Computed values

DFT-r2SCAN run on ErNi4B in P6/mmm, No. 191 finished: shortest Ni–B distance = 2.02 Å, NN Ni–Ni separation = 2.45 Å, shortest Er–B distance = 2.83 Å, shortest Er–Ni distance = 2.83 Å
DFT-r2SCAN run on La2MgCo2 in P4/mbm finished: number of 5d electrons per lanthanum atom in filled states = 2.6, mean energy of the filled lanthanum 5d states measured from the Fermi level = -1.75 eV, number of 4f electrons per lanthanum atom in filled states = 0.2, mean energy of the filled lanthanum 4f states measured from the Fermi level = -1.19 eV, number of 3d electrons per cobalt atom in filled states = 7.8, mean energy of the filled cobalt 3d states measured from the Fermi level = -2.00 eV
r2SCAN+U run on SrBiMnFeO6 in R3, No. 146 finished: mean Mn spin magnetic moment including the spin polarization it induces = 3 μB, mean Fe spin magnetic moment including the spin polarization it induces = 5 μB
r2SCAN+rVV10 run on Nb3SBrCl6 in P3m1 finished: hole eff. mass (ab plane) = 7.5 m_0, hole eff. mass (c direction) = 8.9 m_0
DFT-r2SCAN run on Sr4Ti5Si4O22 in C2/m, No. 12 finished: elastic stiffness constant C11 = 171 GPa, elastic stiffness constant C12 = 93.5 GPa, elastic stiffness constant C13 = 118 GPa, elastic stiffness constant C22 = 301 GPa, elastic stiffness constant C23 = 67.9 GPa, elastic stiffness constant C33 = 256 GPa
DFT-r2SCAN run on MnZn5 in Cmmm finished: shear modulus of elasticity = 44.5 GPa, Young's modulus (Y) = 115 GPa, Poisson's coefficient ν = 0.29, mass per unit volume = 7.57 g/cm3, bulk modulus B = 92.4 GPa, A_U = 0.15
r2SCAN+U run on Gd2MgCrO6 in P-1, No. 2 finished: electron DOS effective mass = 4.8 m_0, electron effective density of states (Nc) at 300 K = 2.6e+20 per cm³, energy of the next same-spin conduction band above the lowest conduction band = 1.48 eV, hole effective mass m_h* = 6.2 m_0, hole density-of-states effective mass = 9.0 m_0, hole effective density of states (Nv) at 300 K = 6.8e+20 per cm³
r2SCAN+rVV10 run on C16H28CoN2O8 in P-1, No. 2 finished: EFG V_zz (N) = -8.15 ×10²¹ V/m², quadrupole asymmetry parameter for nitrogen = 0.02, magnitude of the N quadrupole coupling constant = 4.03 MHz, highest-frequency N NQR line = 3.04 MHz, EFG V_zz (Co) = 12.7 ×10²¹ V/m², quadrupole asymmetry parameter for cobalt = 0.81
DFT-r2SCAN run on K7PbBi2B15O30 in R32 finished: mass per unit volume = 3.24 g/cm3
DFT-r2SCAN run on Sr10Nb5O14N5 in C2/m, No. 12 finished: computed band gap = 0.0 eV
r2SCAN+U run on Rb2Sr2NpO6 in C2/m, No. 12 finished: ΔH_f = -2.8 eV atom⁻¹
DFT-r2SCAN run on LuNiGa2 in Cmcm, No. 63 finished: V/N = 16 Å^3/atom